Simulation summary

Compound & Symmetry & Method & Remark & Result \\
\hline
tetragonal intermetallic Re$_{2}$CoZn & P4mm & PBEsol+SOC & - & electronic density of states near the Fermi level (within about 0.2 eV) 0.788 states/eV per atom; largest local spin magnetic moment μ$_{spin}$ 0.856 μB; magnitude of the largest atomic orbital magnetic moment 0.078 μB \\
tetragonal intermetallic TiCu$_{2}$Al$_{2}$ & I4/mmm & hybrid DFT (HSE06) & - & electronic density of states near the Fermi level (within about 0.2 eV) 0.302 states/eV per atom; spin polarisation near the Fermi level -2.77 %; largest local spin magnetic moment μ$_{spin}$ 0.772 μB \\
tetragonal intermetallic Ru$_{2}$Al$_{3}$ & I4/mmm & TM & - & electronic density of states near the Fermi level (within about 0.2 eV) 0.267 states/eV per atom \\
hexagonal intermetallic Ca$_{5}$Mg & P-62m & hybrid DFT (HSE06) & doubtful: the average over energy may be far from the value at the Fermi level itself, and can even change the other way & electronic density of states near the Fermi level (within about 0.2 eV) 0.691 states/eV per atom \\